DFT results

initially bare Ir(111), after adsorbing 11.8 H per nm², reaction 1/2 H2(g) → H(surface), 0.76 nm² cell by RPBE//r2SCAN+rVV10 (remark: r2SCAN+rVV10 missed its lab check) -> mean reaction energy (from zero up to this coverage) -0.31 eV, mean reaction energy (from 7.9 per nm² up to this coverage) -0.32 eV
bilayer of a-HfO2 on top of a-In3GaZn2O8, Zn atom (bonded to 4 O at 1.96 to 2.08 Å; 2.0 Å from the defect's centre; 0.1 Å into the amorphous In3GaZn2O8 from the interface) at an O vacancy (charge +2; 0.4 Å into the amorphous HfO2 from the interface) in a stack by HSE06 ΔSCF (remark: atoms' shifts narrowly missed their lab check; one small model of the interface; includes a wider rearrangement of the stack; atoms move off their sites) -> core-level Zn 2p binding-energy shift (relative to the mean line inside the amorphous In3GaZn2O8 without the defect) 0.69 eV
the gas-phase dissociation Cr(CO)4(CNMe) → Cr(CO)3(CNMe) + CO, CNMe: methyl isocyanide by PBE0-D3(BJ)//ωB97X-D3(BJ) (remark: not checked against measurements) -> bond dissociation energy at 0 K 1.79 eV
a-InGaZnO4 (6.9 OH/nm²), band of the Ga-O stretch of OH bonded to Ga (one mode per cell) at the reacting site after the step O-Si(SiCl3)Cl2* + H2O → O-Si(SiCl3)Cl(OH)* + HCl (earlier: Si2Cl6 binds at O-H and loses Cl as HCl; SiCl3 = trichlorosilyl), computational cell 1.2 nm² in area by rev-vdW-DF2 (remark: not checked against measurements; one small patch, and a learned potential made the glass; the product may have lower forms) -> infrared intensity (per cell, field normal to the surface) 11 km/mol
single interstitial Mo atom in a-Hf2Si2O5N2, q = +2 e, Fermi level in mid-gap, arithmetic mean over the global-minimum sites of the cells by PBEsol on r2SCAN geometries (remark: not checked against measurements; a learned potential made the glass) -> solution energy (against bulk Mo) 2.49 eV, solution energy (against a free Mo atom) -4.62 eV
amorphous In-Ga oxide (In:Ga = 1:5), O atom (bonded to 3 Ga; 3.43 Å from the defect) at an O vacancy with one H 4.1 Å away (charge +1; as H on metal; the missing O was bonded to 3 Ga; the metals nearest to the vacant site are Ga at 2.2 Å, Ga at 2.6 Å, Ga at 2.9 Å, Ga at 3.1 Å and Ga at 3.1 Å) by DFT-r2SCAN (remark: such values missed their lab check; a learned potential made the glass) -> quadrupole coupling C_Q of ¹⁷O 5.48 MHz, field-gradient asymmetry η 0.52
α-cristobalite SiO2(101) with 4.9 single silanols per nm², band of the O-H stretch of hydrogen-bonded OH bonded to Si (one mode per cell) at the reacting site after the step O-HfCl3* + O → O-HfOCl2* + Cl (earlier: HfCl4 binds at O-H and loses Cl as HCl), 1.6 nm² cell by DFT-PBEsol (remark: the product may have lower forms) -> mean length of the stretching bonds 1.013 Å
monoclinic ZrO2, pair made of Nb at the Zr position and F at the O position, most favourable atomic arrangement for each defect charge by DFT-r2SCAN (remark: not checked against measurements) -> transition level above valence band (+1/0) 3.39 eV, pressure coefficient of the transition level's height above the valence band (+1/0) 27 meV/GPa, pressure coefficient of the transition level's depth below the conduction band (+1/0) -26 meV/GPa
β-Ga2O3 in C2/m, No. 12, pair made of S at the O position and Li at the Ga position, charge +1, spin 1/2, on the Ga site with 4 O at a mean 1.84 Å and the O site with 3 Ga at a mean 1.91 Å, about C1 symmetry, nucleus: O with 3 Ga at 1.84 to 1.90 Å, 3.22 Å from the atom with the most spin by DD-PBE0 on HSE06 geometries (remark: this charge is never the stable one) -> isotropic ¹⁷O hyperfine coupling a -9.23 MHz, axial ¹⁷O hyperfine coupling b (A∥ = a + 2b) -3.39 MHz, quadrupole coupling eQVzz/h of ¹⁷O 7.24 MHz, net spin on the atom (in its Voronoi cell) 0.022 electrons
h-BN in P63/mmc, B on N's site next to Mg on B's site, at the measured lattice, charge +2, spin 1/2, about Cs symmetry, nucleus: Mg with 3 N at 2.15 to 2.18 Å and 1 B at 2.28 Å, part of the defect, 2.28 Å from the atom with the most spin by DD-PBE0 on HSE06 geometries -> net spin on the atom (in its Voronoi cell) 0.067 electrons
a bilayer of GaSe-type Ga2SSe (S-Ga-Ga-Se from the bottom) on SnS2 in AbC BccB stacking, sites lettered from the bottom, anions in capitals, strained to a common lattice by rev-vdW-DF2 (remark: not checked against measurements; sensitive to the choice of valence shells) -> energy relative to AbC AbbA stacking 4.26 meV per unit cell, interlayer spacing between the facing atomic planes 3.059 Å
bixbyite-structured In2O3 (111) surface without adsorbates, etch step *OH + *OH → *O + H2O(g) (H2O forming from OH and a neighbouring OH; once the site has reacted with 2 HF), simulation box with 1.78 nm² in-plane area by HSE06-D3(BJ)//r2SCAN+rVV10 (remark: not checked against measurements; the initial surface may have a lower form; the product is barely a minimum) -> reaction energy (to the adsorbed products, before desorption) 1.48 eV
dissociation of adsorbed SiH2I2 into adsorbed SiH2I and adsorbed I on the Si-terminated (011) surface of PtSi (b < a < c setting) precovered with 5.1 F per nm², slab area 1.58 × 10⁻¹⁴ cm² per cell by harmonic transition-state theory on optB88-vdW//rev-vdW-DF2 (remark: the same calculation in rev-vdW-DF2 missed its lab check on clean surfaces' barriers; the barrier may be too high, as the path starts above the reactants' lowest state; the surface itself rearranges; the layer rearranges into a higher form than its reference, and a lower one may exist) -> log10 of the backward rate constant in s⁻¹ (300 °C, per site at unit coverages) 5.1, log10 of the reaction probability per collision from the gas (300 °C, if the layer doesn't block it) -8.3
amorphous Ga-Zn oxide (Ga:Zn = 2:1), Ga atom (bonded to 4 O at 1.79 to 1.86 Å), defect-free, quenched sample 8 by DFT-r2SCAN (remark: such values missed their lab check; a learned potential made the glass) -> quadrupole coupling C_Q of ⁷¹Ga 15.4 MHz, field-gradient asymmetry η 0.88
an SnS-type monolayer of SnSe, at -1% biaxial strain, in a form that is relaxed from a start with the two planes slid opposite ways, and the metals close together between the chalcogens, on the polar form's lattice by DFT-r2SCAN (remark: not checked against measurements) -> energy relative to the polar form 187.46 meV per 4-atom cell
hydroxylated (0001)-oriented α-Al2O3 slab with 5.1 singly coordinated and 5.1 bridging OH groups per nm², surface O atom (bonded to H, and to Si of the adsorbate; accepting an H bond from O, donating an H bond to O; 0.3 Å above the adsorbate-free surface's top heavy atom) beside reacted SiH2Cl2 (split into ClH3OSi (with OH from the slab, with no bond to the surface) and Cl (on Al)), surface coverage 0.73 nm⁻² by HSE06 ΔSCF on r2SCAN+rVV10 geometries (remark: its lab check passed, but had no case like this; other products may be lower) -> core-level O 1s binding energy (from the vacuum level of the adsorbate-free surface, calibrated to one measured line) 537.57 eV, core-level O 1s binding-energy shift (relative to the substrate's own line) 1.08 eV